DFT results

monoclinic hafnia, substitutional calcium impurity at the hafnium site next to a missing oxygen atom, 3-coordinate O site, mean O–Hf bond length 2.08 Å, spin-only moments 0 μB (charge +2) and 1 μB (charge +1), charge +1 in a higher-lying local minimum by HISS + one-dimensional multiphonon theory with HSE06 coupling (remark: one charge is never the lowest (negative U); from an extrapolated curve; other routes probably dominate; such values missed their lab check badly, and real capture can be far faster) -> electron capture cross-section σ_n at 300 K via direct multiphonon emission, defect charge q = +2 before capture 2.1e-15 cm²
tetragonal STO, substitutional technetium impurity at the titanium site, spin-polarized, total moment 0 μB at charge state +3 and 1 μB at charge state +2 by r2SCAN + one-dimensional multiphonon theory with HSE06 coupling (remark: depends on the cell's size; may include a distortion of the host itself; other routes probably dominate; such values missed their lab check badly, and real capture can be far faster) -> direct multiphonon hole capture cross-section at 300 K, charge state +2 2.1e-17 cm²
diamond cubic Si (Fd-3m), As on Si's site next to Zn on Si's site, net spin 1 μB at charge 0 and 0 μB at charge -1 by HSE06 + one-dimensional multiphonon theory (remark: the carrier changes its orbital on the way; from an extrapolated curve; other routes probably dominate; such values missed their lab check badly, and real capture can be far faster) -> electron capture cross-section σ_n at 300 K via direct multiphonon emission, defect charge q = 0 before capture 4.1e-23 cm², electron capture cross-section σ_n at 450 K via direct multiphonon emission, defect charge q = 0 before capture 2.1e-21 cm², C_n (300 K, direct multiphonon capture, defect charge q = 0 before capture) 8.5e-16 cm³/s, E_a of the electron capture cross section around 300 K, defect initially in charge state 0 0.25 eV
tetragonal rutile stannic oxide, substitutional zinc impurity at the tin site, spin-polarized, total moment 2 μB at charge state 0 and 1 μB at charge state -1 by HISS + one-dimensional multiphonon theory with HSE06 coupling (remark: the same atoms are lower as another defect; other routes probably dominate; depends on where the coupling is taken; such values missed their lab check badly, and real capture can be far faster) -> electron capture cross-section σ_n at 300 K via direct multiphonon emission, defect charge q = 0 before capture 2e-18 cm²
4H-silicon carbide, silicon-on-carbon antisite next to a missing carbon atom, both on k sites of C, spin moment 0 μB in charge state +2 and 1 μB in charge state +1 by r2SCAN + one-dimensional multiphonon theory with HSE06 coupling (remark: from an extrapolated curve; other routes probably dominate; such values missed their lab check badly, and real capture can be far faster) -> electron capture cross-section σ_n at 300 K via direct multiphonon emission, defect charge q = +2 before capture 1.7e-20 cm²
monoclinic ZrO2 (P21/c), Pt on Zr's site, net spin 1 μB at charge -1 and 0 μB at charge -2, in a metastable form at charge -2 by DD-r2SCAN + one-dimensional multiphonon theory with HSE06 coupling (remark: one charge is never the lowest (negative U); depends on where the coupling is taken; such values missed their lab check badly, and real capture can be far faster) -> electron capture cross-section σ_n at 300 K via direct multiphonon emission, defect charge q = -1 before capture 3.3e-18 cm²
beta-gallium(III) oxide (C2/m), substitutional carbon impurity at the oxygen site next to hydrogen in an interstitial position, 3-coordinate O site, mean O–Ga bond length 1.91 Å, spin-only moments 1 μB (charge +2) and 0 μB (charge +1), charge +1 in a higher-lying local minimum by HISS + one-dimensional multiphonon theory with HSE06 coupling (remark: it has rearranged away from the named sites; one charge is never the lowest (negative U); the host also self-traps holes; the repulsion is overstated; depends on where the coupling is taken; such values missed their lab check badly, and real capture can be far faster) -> direct multiphonon hole capture cross-section at 300 K, charge state +1 3.5e-21 cm²
zinc-blende gallium antimonide, antimony-on-gallium antisite, spin-polarized, total moment 0 μB at charge state +2 and 1 μB at charge state +1 by HSE06 + one-dimensional multiphonon theory (remark: other routes probably dominate; depends on where the coupling is taken; such values missed their lab check badly, and real capture can be far faster) -> direct multiphonon hole capture cross-section at 300 K, charge state +1 4e-20 cm², direct multiphonon hole capture cross-section at 150 K, charge state +1 5.6e-22 cm², direct multiphonon hole capture cross-section at 450 K, charge state +1 3.1e-19 cm², C_p (300 K, direct multiphonon capture, defect charge q = +1 before capture) 6.9e-13 cm³/s, activation energy of the hole capture cross section near 300 K for charge state +1 0.15 eV
ordered Hf0.5Zr0.5O2 (Pc), missing oxygen atom next to a missing oxygen atom, first O site with 2 Hf and 1 Zr neighbours (average 2.11 Å), second O site with 2 Hf and 2 Zr neighbours (average 2.19 Å), total moment 0 μB in the -2 charge state and 1 μB in the -3 state by r2SCAN + one-dimensional multiphonon theory with HSE06 coupling (remark: one charge is never the lowest (negative U); one charge would lose its carrier to a band; from an extrapolated curve; such values missed their lab check badly, and real capture can be far faster) -> electron capture cross-section σ_n at 300 K via direct multiphonon emission, defect charge q = -2 before capture 2.3e-21 cm²
hexagonal lanthana, substitutional chromium impurity at the lanthanum site, spin-polarized, total moment 1 μB at charge state +2 and 2 μB at charge state +1 by DD-r2SCAN + one-dimensional multiphonon theory with HSE06 coupling (remark: the host also self-traps holes; from an extrapolated curve; such values missed their lab check badly, and real capture can be far faster) -> direct multiphonon hole capture cross-section at 300 K, charge state +1 2.2e-17 cm²
cubic scandia, substitutional nitrogen impurity at the oxygen site, M_tot = 1 μ_B at q = +4, M_tot = 2 μ_B at q = +3, metastable state at q = +3 by DD-r2SCAN + one-dimensional multiphonon theory with HSE06 coupling (remark: it has rearranged away from the named sites; one charge is never the lowest (negative U); from an extrapolated curve; other routes probably dominate; such values missed their lab check badly, and real capture can be far faster) -> electron capture cross-section σ_n at 300 K via direct multiphonon emission, defect charge q = +4 before capture 7.6e-20 cm²
wurtzite gallium(III) nitride, substitutional indium impurity at the gallium site next to the nitrogen self-interstitial, M_tot = 2 μ_B at q = +1, M_tot = 1 μ_B at q = 0, metastable state at q = 0 by HISS + one-dimensional multiphonon theory with HSE06 coupling (remark: the pair isn't bound at some charges; such values missed their lab check badly, and real capture can be far faster) -> direct multiphonon hole capture cross-section at 300 K, charge state 0 1.3e-21 cm²
α-Al2O3 (R-3c), interstitial W, net spin 1 μB at charge -1 and 0 μB at charge -2 by r2SCAN + one-dimensional multiphonon theory with HSE06 coupling (remark: one charge is never the lowest (negative U); such values missed their lab check badly, and real capture can be far faster) -> electron capture cross-section σ_n at 300 K via direct multiphonon emission, defect charge q = -1 before capture 8.4e-18 cm²
wurtzite zinc(II) oxide, substitutional fluorine impurity at the oxygen site next to hydrogen in an interstitial position, spin-polarized, total moment 1 μB at charge state +1 and 0 μB at charge state 0 by HSE06 + one-dimensional multiphonon theory (remark: one charge is never the lowest (negative U); the pair isn't bound at some charges; one vibration describes it poorly; from an extrapolated curve; such values missed their lab check badly, and real capture can be far faster) -> direct multiphonon hole capture cross-section at 300 K, charge state 0 7.8e-15 cm², direct multiphonon hole capture cross-section at 150 K, charge state 0 1.2e-14 cm², direct multiphonon hole capture cross-section at 450 K, charge state 0 5.8e-15 cm², C_p (300 K, direct multiphonon capture, defect charge q = 0 before capture) 7e-08 cm³/s, activation energy of the hole capture cross section near 300 K for charge state 0 -0.02 eV
zinc-blende gallium(III) arsenide, substitutional tellurium impurity at the arsenic site next to a missing gallium atom, spin-polarized, total moment 1 μB at charge state -1 and 0 μB at charge state -2 by r2SCAN + one-dimensional multiphonon theory with HSE06 coupling (remark: depends on the cell's size; from an extrapolated curve; other routes probably dominate; such values missed their lab check badly, and real capture can be far faster) -> direct multiphonon hole capture cross-section at 300 K, charge state -2 1.4e-16 cm²
rutile TiO2 (P42/mnm), Mn on Ti's site, net spin 3 μB at charge 0 and 4 μB at charge -1 by DD-r2SCAN + one-dimensional multiphonon theory with HSE06 coupling (remark: depends on the cell's size; from an extrapolated curve; such values missed their lab check badly, and real capture can be far faster) -> electron capture cross-section σ_n at 300 K via direct multiphonon emission, defect charge q = 0 before capture 3.1e-17 cm²
cubic yttria (Ia-3), substitutional germanium impurity at the yttrium site, Y site with O coordination number 6 and average bond distance 2.28 Å, supercell moment 1 μB for charge -2, 0 μB for charge -3 by HSE06 + one-dimensional multiphonon theory (remark: such values missed their lab check badly, and real capture can be far faster) -> electron capture cross-section σ_n at 300 K via direct multiphonon emission, defect charge q = -2 before capture 8.9e-21 cm², electron capture cross-section σ_n at 150 K via direct multiphonon emission, defect charge q = -2 before capture 3.7e-22 cm², electron capture cross-section σ_n at 450 K via direct multiphonon emission, defect charge q = -2 before capture 4.2e-20 cm², C_n (300 K, direct multiphonon capture, defect charge q = -2 before capture) 1.4e-13 cm³/s, E_a of the electron capture cross section around 300 K, defect initially in charge state -2 0.11 eV
sphalerite zinc(II) selenide, hydrogen in an interstitial position, spin-polarized, total moment 1 μB at charge state 0 and 0 μB at charge state -1 by HISS + one-dimensional multiphonon theory with HSE06 coupling (remark: one charge is never the lowest (negative U); one vibration describes it poorly; such values missed their lab check badly, and real capture can be far faster) -> electron capture cross-section σ_n at 300 K via direct multiphonon emission, defect charge q = 0 before capture 1.8e-14 cm²
IGZO (P2/m), substitutional nitrogen impurity at the oxygen site next to a missing zinc atom, cation-ordered model, O sublattice site surrounded by 2 Ga + 2 Zn at 1.99 Å on average, spin moment 1 μB at charge +2 and 2 μB at charge +1, higher-energy local minimum at charge +2 by DD-r2SCAN + one-dimensional multiphonon theory with HSE06 coupling (remark: the same atoms are lower as another defect; the carrier changes its orbital on the way; from an extrapolated curve; such values missed their lab check badly, and real capture can be far faster) -> direct multiphonon hole capture cross-section at 300 K, charge state +1 2.7e-18 cm²
beta-silicon nitride, hydrogen in an interstitial position next to hydrogen in an interstitial position, M_tot = 1 μ_B at q = -1, M_tot = 0 μ_B at q = -2, metastable state at q = -1 by HISS + one-dimensional multiphonon theory with HSE06 coupling (remark: one charge is never the lowest (negative U); the pair isn't bound at some charges; such values missed their lab check badly, and real capture can be far faster) -> electron capture cross-section σ_n at 300 K via direct multiphonon emission, defect charge q = -1 before capture 7.4e-21 cm²
zinc-blende gallium(III) phosphide (F-43m), substitutional rhodium impurity at the gallium site, M_tot = 2 μ_B at q = 0, M_tot = 3 μ_B at q = -1, metastable state at q = 0 by HISS + one-dimensional multiphonon theory with HSE06 coupling (remark: from an extrapolated curve; other routes probably dominate; such values missed their lab check badly, and real capture can be far faster) -> direct multiphonon hole capture cross-section at 300 K, charge state -1 3.2e-21 cm²
low quartz (silicon dioxide), substitutional nitrogen impurity at the oxygen site next to fluorine in an interstitial position, spin-polarized, total moment 1 μB at charge state -1 and 0 μB at charge state -2 by HSE06 + one-dimensional multiphonon theory (remark: it has rearranged away from the named sites; the pair isn't bound at some charges; one vibration describes it poorly; the repulsion is overstated; depends on where the coupling is taken; such values missed their lab check badly, and real capture can be far faster) -> electron capture cross-section σ_n at 300 K via direct multiphonon emission, defect charge q = -1 before capture 6.3e-20 cm², electron capture cross-section σ_n at 150 K via direct multiphonon emission, defect charge q = -1 before capture 2.4e-21 cm², electron capture cross-section σ_n at 450 K via direct multiphonon emission, defect charge q = -1 before capture 3.3e-19 cm², C_n (300 K, direct multiphonon capture, defect charge q = -1 before capture) 1e-12 cm³/s, E_a of the electron capture cross section around 300 K, defect initially in charge state -1 0.11 eV
argutite (germania), substitutional nitrogen impurity at the oxygen site, M_tot = 0 μ_B at q = +5, M_tot = 1 μ_B at q = +4, metastable state at q = +5 by HISS + one-dimensional multiphonon theory with HSE06 coupling (remark: it has rearranged away from the named sites; the same atoms are lower as another defect; an unsure charge correction; from an extrapolated curve; other routes probably dominate; such values missed their lab check badly, and real capture can be far faster) -> electron capture cross-section σ_n at 300 K via direct multiphonon emission, defect charge q = +5 before capture 1.9e-24 cm²
cubic boron nitride, substitutional carbon impurity at the nitrogen site, spin-polarized, total moment 1 μB at charge state 0 and 0 μB at charge state -1 by DD-r2SCAN + one-dimensional multiphonon theory with HSE06 coupling (remark: from an extrapolated curve; near or past the s-wave limit, so it only shows fast capture; such values missed their lab check badly, and real capture can be far faster) -> direct multiphonon hole capture cross-section at 300 K, charge state -1 2.2e-13 cm²
zinc-blende indium(III) phosphide, substitutional arsenic impurity at the indium site, spin-polarized, total moment 0 μB at charge state +2 and 1 μB at charge state +1 by DD-r2SCAN + one-dimensional multiphonon theory with HSE06 coupling (remark: other routes probably dominate; such values missed their lab check badly, and real capture can be far faster) -> direct multiphonon hole capture cross-section at 300 K, charge state +1 1.6e-19 cm²
CuAu-I ordered In0.5Ga0.5As, substitutional silver impurity at the gallium site, spin-polarized, total moment 1 μB at charge state -1 and 0 μB at charge state -2 by HSE06 + one-dimensional multiphonon theory (remark: other routes probably dominate; such values missed their lab check badly, and real capture can be far faster) -> electron capture cross-section σ_n at 300 K via direct multiphonon emission, defect charge q = -1 before capture 1.6e-18 cm², electron capture cross-section σ_n at 150 K via direct multiphonon emission, defect charge q = -1 before capture 1.5e-18 cm², electron capture cross-section σ_n at 450 K via direct multiphonon emission, defect charge q = -1 before capture 1.4e-18 cm², C_n (300 K, direct multiphonon capture, defect charge q = -1 before capture) 9.6e-11 cm³/s, E_a of the electron capture cross section around 300 K, defect initially in charge state -1 0.00 eV
wurtzite aluminum nitride, substitutional boron impurity at the aluminum site next to a missing nitrogen atom, spin-polarized, total moment 0 μB at charge state +3 and 1 μB at charge state +2 by HSE06 + one-dimensional multiphonon theory (remark: the repulsion is overstated; such values missed their lab check badly, and real capture can be far faster) -> direct multiphonon hole capture cross-section at 300 K, charge state +2 1.6e-21 cm², direct multiphonon hole capture cross-section at 150 K, charge state +2 4.2e-23 cm², direct multiphonon hole capture cross-section at 450 K, charge state +2 8e-21 cm², C_p (300 K, direct multiphonon capture, defect charge q = +2 before capture) 1.5e-14 cm³/s, activation energy of the hole capture cross section near 300 K for charge state +2 0.11 eV
diamond-cubic germanium (Fd-3m), substitutional bismuth next to substitutional sulfur, spin-polarized, total moment 1 μB at charge state 0 and 0 μB at charge state -1 by DD-r2SCAN + one-dimensional multiphonon theory with HSE06 coupling (remark: it has rearranged away from the named sites; one charge is never the lowest (negative U); from an extrapolated curve; such values missed their lab check badly, and real capture can be far faster) -> electron capture cross-section σ_n at 300 K via direct multiphonon emission, defect charge q = 0 before capture 1.3e-15 cm²
c-indium(III) oxide, substitutional silver impurity at the indium site, 6-coordinate In site, mean In–O bond length 2.19 Å, spin-only moments 1 μB (charge +1) and 0 μB (charge 0), charge +1 in a higher-lying local minimum by r2SCAN + one-dimensional multiphonon theory with HSE06 coupling (remark: the host also self-traps holes; such values missed their lab check badly, and real capture can be far faster) -> direct multiphonon hole capture cross-section at 300 K, charge state 0 8.5e-16 cm²
zinc-blende cadmium telluride (F-43m), substitutional osmium impurity at the cadmium site, spin-polarized, total moment 2 μB at charge state 0 and 3 μB at charge state -1 by r2SCAN + one-dimensional multiphonon theory with HSE06 coupling (remark: the spin is unsure; such values missed their lab check badly, and real capture can be far faster) -> electron capture cross-section σ_n at 300 K via direct multiphonon emission, defect charge q = 0 before capture 7.2e-17 cm²
C (Fd-3m), interstitial C, net spin 1 μB at charge -1 and 0 μB at charge -2, in a metastable form at charge -1 by HISS + one-dimensional multiphonon theory with HSE06 coupling (remark: other routes probably dominate; such values missed their lab check badly, and real capture can be far faster) -> electron capture cross-section σ_n at 300 K via direct multiphonon emission, defect charge q = -1 before capture 1.5e-21 cm²